DFT results

We ran PBEsol on galena (PbS) in Fm-3m (started as Pmmn) and found that its κL (⊥ c, 300 K) is 2.062 W/(m K) and its c-axis component of the lattice thermal conductivity tensor at 300 K is 2.117 W/(m K). In experiments on it, the thermal conductivity is 2.38 W/(m K) (single crystal, lattice part, extrapolated to zero carrier concentration) and the thermal conductivity is 2.28 W/(m K) (galena, polycrystal, 298 K).
We ran PBEsol on otavite (cadmium carbonate) in R-3c (+0.75% uniaxial deformation along [0001]) (remark: doubtful) and found that its κL (⊥ c, 300 K) is 3.987 W/(m K).
We ran PET-OMAD-S (machine-learned potential) on 6H-SiC in P63mc (started as P63mc (form 1)) and found that its κL (⊥ c, 300 K) is 406.0 W/(m K). In the lab, it shows a thermal conductivity of 4.9 W/(cm K) (6H, in the basal plane, 298 K).